First-principles data

Crystal  Space group  System  Theory  Result
cubic ScN  -  -1.5% biaxial strain in the (001) plane  PET-MAD-S 1.6 (machine-learned potential)  ΔE vs. the undeformed cell 8.183 meV per atom; direction-averaged in-plane stress σ_ip (positive for tension) -8.022 GPa
tetragonal AuLi2KO2  I4mm  +1% uniaxial strain along [110]  SevenNet-0 (machine-learned potential)  ΔE vs. the undeformed cell 0.309 meV per atom; σ_uniaxial (tensile > 0) 0.639 GPa
orthorhombic Zr2SrBaO6  Pmm2  -1.5% biaxial strain in the (001) plane  PBE  ΔE vs. the undeformed cell 6.271 meV per atom; direction-averaged in-plane stress σ_ip (positive for tension) -4.409 GPa
trigonal Ga3AlCu4O8  P-3m1  -1.2% biaxial strain in the (0001) plane  PET-OMAD-S (machine-learned potential)  ΔE vs. the undeformed cell 2.903 meV per atom; direction-averaged in-plane stress σ_ip (positive for tension) -3.699 GPa
tetragonal ordered W0.25Mo0.75  P4/mmm  -0.75% biaxial strain in the (001) plane  MACE-MPA-0 (machine-learned potential)  ΔE vs. the undeformed cell 3.323 meV per atom; direction-averaged in-plane stress σ_ip (positive for tension) -4.551 GPa
CaGaGeH  P3m1  +1% biaxial strain in the (0001) plane  LDA  ΔE vs. the undeformed cell 1.913 meV per atom; direction-averaged in-plane stress σ_ip (positive for tension) 1.826 GPa
BiSbSe3  -  2D sheet, +4.8% biaxial strain in its plane  PBEsol  ΔE vs. the undeformed cell 33.32 meV per atom; average in-plane stress σ_2D (+ tensile, − compressive) 3.591 N/m
orthorhombic TaLaN2O  Fmmm  +2% uniaxial strain along [010]  r²SCAN  ΔE vs. the undeformed cell 4.857 meV per atom; σ_uniaxial (tensile > 0) 6.054 GPa
monoclinic NiCo2PdO4  P2/m  -0.75% biaxial strain in the (100) plane  PBE  ΔE vs. the undeformed cell 1.459 meV per atom; direction-averaged in-plane stress σ_ip (positive for tension) -2.928 GPa
InGa2PAs2  Imm2  -3% biaxial strain in the (001) plane  PET-OMAD-S+D3(BJ) (machine-learned potential)  ΔE vs. the undeformed cell 12.66 meV per atom; direction-averaged in-plane stress σ_ip (positive for tension) -3.076 GPa
orthorhombic SnTiPb2O6  Pmm2  -1.2% biaxial strain in the (001) plane  PBEsol  ΔE vs. the undeformed cell 2.641 meV per atom; direction-averaged in-plane stress σ_ip (positive for tension) -2.494 GPa
orthorhombic AlGaZnO4  Imma  +4.5% biaxial strain in the (100) plane  LDA  ΔE vs. the undeformed cell 47.55 meV per atom; direction-averaged in-plane stress σ_ip (positive for tension) 16.63 GPa
rhombohedral ZnCdLi2F6  R3  +2.4% uniaxial strain along [11-20]  SevenNet-0 (machine-learned potential)  ΔE vs. the undeformed cell 1.475 meV per atom; σ_uniaxial (tensile > 0) 1.661 GPa
In4SbBi3  Pmma  +6.75% shear strain between [100] and [001]  PET-OMat-S (machine-learned potential)  ΔE vs. the undeformed cell 7.651 meV per atom; stress in shear 1.088 GPa
trigonal ordered Ga0.5Al0.5N  P3m1  -2.4% biaxial strain in the (0001) plane, other dimensions held  PBE  ΔE vs. the undeformed cell 20.19 meV per atom; direction-averaged in-plane stress σ_ip (positive for tension) -12.50 GPa
half-Heusler NiHfSi  -  +3% biaxial strain in the (001) plane, other dimensions held  SevenNet-0 (machine-learned potential)  ΔE vs. the undeformed cell 29.09 meV per atom; direction-averaged in-plane stress σ_ip (positive for tension) 8.917 GPa
orthorhombic ordered MoS1.5Te0.5  Imm2  +1.5% biaxial strain in the (010) plane  MACE-MPA-0+D3(BJ) (machine-learned potential)  ΔE vs. the undeformed cell 7.003 meV per atom; direction-averaged in-plane stress σ_ip (positive for tension) 3.662 GPa
wurtzite CdS  -  -0.8% biaxial strain in the (0001) plane  Stillinger-Weber (force field)  ΔE vs. the undeformed cell 1.388 meV per atom; direction-averaged in-plane stress σ_ip (positive for tension) -1.136 GPa
Si2CO6  C2  -1.5% biaxial strain in the (001) plane, other dimensions held  PET-OMat-S (machine-learned potential)  ΔE vs. the undeformed cell 2.915 meV per atom; direction-averaged in-plane stress σ_ip (positive for tension) -2.954 GPa
rhombohedral Tl2GeCl3I3  R3m  +3% biaxial strain in the (0001) plane, other dimensions held  rev-vdW-DF2  ΔE vs. the undeformed cell 4.987 meV per atom; direction-averaged in-plane stress σ_ip (positive for tension) 0.858 GPa
tetragonal Sn4PbTe5  I4/mmm  +2% uniaxial strain along [100]  rSCAN  ΔE vs. the undeformed cell 2.308 meV per atom; σ_uniaxial (tensile > 0) 1.102 GPa
rock-salt InAs  Fm-3m  +1.6% uniaxial strain along [110], other dimensions held  GFN1-xTB (tight binding)  ΔE vs. the undeformed cell 2.220 meV per atom; σ_uniaxial (tensile > 0) 2.208 GPa
rhombohedral Ni4CoSi10  R-3m  -3% uniaxial strain along [0001]  MACE-MPA-0 (machine-learned potential)  ΔE vs. the undeformed cell 7.701 meV per atom; σ_uniaxial (tensile > 0) -6.367 GPa
trigonal Zn3S2Se  P3m1  -2.4% biaxial strain in the (11-20) plane  Stillinger-Weber (force field)  ΔE vs. the undeformed cell 10.88 meV per atom; direction-averaged in-plane stress σ_ip (positive for tension) -3.641 GPa
CsCl-type MgLa  -  -1% biaxial strain in the (110) plane  PET-OMAD-S (machine-learned potential)  ΔE vs. the undeformed cell 1.414 meV per atom; direction-averaged in-plane stress σ_ip (positive for tension) -0.738 GPa
rhombohedral TiHfBN  R3m  +1% biaxial strain in the (0001) plane  PET-MAD-S 1.6 (machine-learned potential)  ΔE vs. the undeformed cell 3.244 meV per atom; direction-averaged in-plane stress σ_ip (positive for tension) 4.332 GPa
orthorhombic NiPdCoFe  Pmmm  -3% uniaxial strain along [010]  EAM (force field)  ΔE vs. the undeformed cell 2.201 meV per atom; σ_uniaxial (tensile > 0) -1.676 GPa
orthorhombic Au3InO2  Pmma  +0.75% uniaxial strain along [001]  PET-OMat-S (machine-learned potential)  ΔE vs. the undeformed cell 0.090 meV per atom; σ_uniaxial (tensile > 0) 0.202 GPa
trigonal Ga5InN6  P3m1  -1.5% biaxial strain in the (0001) plane  GFN1-xTB (tight binding)  ΔE vs. the undeformed cell 3.864 meV per atom; direction-averaged in-plane stress σ_ip (positive for tension) -3.110 GPa
orthorhombic TaAlO4  Cmc2_1  -1.5% biaxial strain in the (001) plane  PBEsol  ΔE vs. the undeformed cell 5.066 meV per atom; direction-averaged in-plane stress σ_ip (positive for tension) -4.492 GPa
monoclinic NbVO5  Pm  +1.6% biaxial strain in the (001) plane, other dimensions held  PET-OMat-S+D3(BJ) (machine-learned potential)  ΔE vs. the undeformed cell 5.309 meV per atom; direction-averaged in-plane stress σ_ip (positive for tension) 3.934 GPa
wurtzite GaAs  -  -0.75% uniaxial strain along [11-20]  bond-order (force field)  ΔE vs. the undeformed cell 0.435 meV per atom; σ_uniaxial (tensile > 0) -0.820 GPa